Calculated properties

[DFT-r2SCAN] CsIn3 (F222, orthorhombic), Pb-on-In substitution (6-fold site), substituted fraction x = 1/18: ΔE_sub = 0.4 eV
[DFT-r2SCAN] As2Ga4InSb3 (R3m, rhombohedral), Se-on-Sb substitution (site 3 of 3), substituted fraction x = 1/9: ΔE_sub = 0.1 eV
[DFT-r2SCAN] Ga3Ge2NbO14Sr3 (P321, trigonal), Al-on-Ga substitution, substituted fraction x = 1/6: ΔE_sub = -3.0 eV
[DFT (LDA)] AlAs2B2P (Imm2, orthorhombic), Si-on-As substitution, substituted fraction x = 1/18 (remark: doubtful: it includes the strain energy of another functional's geometry): ΔE_sub = 0.8 eV